At the DFT-LDA level, wurtzite GaN with 8.33% Sc on the cation sublattice (no applied stress, one SQS realization with cell contents Ga44Sc4N48) (remark: the same calculation in r2SCAN+rVV10 missed its lab check) shows a high-frequency relative permittivity ε_∞ perpendicular to c of 5.79 and a high-frequency dielectric constant parallel to the c axis of 5.97. According to HISS, O on As's site with added H near the interface of Al2O3 on As-terminated In0.5Ga0.5As(001) (depth 4.4 Å in the In0.5Ga0.5As, upper As-terminated (001) face against Al2O3, interface 1) (remark: one site in one model; its depth differs with its charge; the same calculation in HSE06 missed its lab check) has a trap energy E_T − E_V for the +2/0 transition, with respect to the In0.5Ga0.5As valence band of 0.39 eV.